DFT results

With DFT-HSE06, we obtain for a Pd dopant on an Y site (PdY) in YAG garnet a distance between Pd and its nearest neighbor O in the +2 charge state of 1.94 Å, a Pd dopant offset from the lattice site at q = +2 of 0.54 Å, a distance between Pd and its nearest neighbor O in the +1 charge state of 1.97 Å, a Pd dopant offset from the lattice site at q = +1 of 0.59 Å, a distance between Pd and its nearest neighbor O in the 0 charge state of 2.00 Å and a Pd dopant offset from the lattice site at q = 0 of 0.49 Å. Calculations on a Pd dopant on a Sn site (PdSn) in zinc orthostannate [P4₁22] with DD-RSH-CAM yield a distance between Pd and its nearest neighbor O in the -1 charge state of 1.99 Å, a Pd dopant offset from the lattice site at q = -1 of 0.03 Å, a distance between Pd and its nearest neighbor O in the -2 charge state of 2.18 Å and a Pd dopant offset from the lattice site at q = -2 of 0.01 Å. With DFT-r2SCAN, we obtain for a Pd dopant on a Si site (PdSi) in zircon-type ZrSiO₄ a distance between Pd and its nearest neighbor O in the -1 charge state of 1.90 Å, a Pd dopant offset from the lattice site at q = -1 of 0.50 Å, a distance between Pd and its nearest neighbor O in the -2 charge state of 1.89 Å, a Pd dopant offset from the lattice site at q = -2 of 0.71 Å, a distance between Pd and its nearest neighbor O in the -3 charge state of 1.96 Å and a Pd dopant offset from the lattice site at q = -3 of 0.87 Å.